First-principles data

* Cu<sub>2</sub>HPS<sub>4</sub> (space group P1): r²SCAN formation energy -0.3 eV/atom